Calculated properties

DD-r2SCAN predicts that a tin substitutional paired with a nitrogen substitutional in alpha-germanium (spin state with total moment 1 μB for defect charge 0 and 0 μB for defect charge -1) (remark: one vibration describes it poorly; from an extrapolated curve; such values missed their lab check) has a S (q = 0, from the q = -1 geometry) of 22.